Calculated properties

bare Ru(0001) surface versus a methylated amorphous SiO2 surface used to model SiOCH, with 2.8 Si-CH3 and 1.4 OH per nm², initial uptake of (ethylcyclopentadienyl)(pyrrolyl)ruthenium after the inhibitor (dimethylamino)trimethylsilane (100 Pa; a layer with a one-molecule gap in each cell wherever it stays, which leaves SiOCH with none), precursor supplied at 10 Pa by transition-state theory on rev-vdW-DF2//r2SCAN+rVV10 (no better than guessing on published processes) (remark: this method missed its lab check on sticking probabilities; first steps on ideal surfaces, not a film's selectivity; one patch of a glass that a learned potential made; the limits are for a further step that takes 1 s or no time; the slab may have a lower form; this approach missed its lab check on selectivity; uptake on Ru(0001) may be too high) => lower bound on the orders of magnitude by which uptake is faster on Ru(0001) than on SiOCH at 350 °C 7.2, upper bound of log_10(r_Ru(0001)/r_SiOCH), r = uptake rate, at 350 °C 9.0